DFT results

InBi (P4/nmm), S substituting for Bi, 1 in 16
functional: DFT-PBEsol
a: 4.898 angstrom
length of lattice vector c: 4.843 angstrom
average bond length at the dopant site (4 nearest neighbors): 2.719 angstrom
volumetric strain based on volume per atom: -0.755 %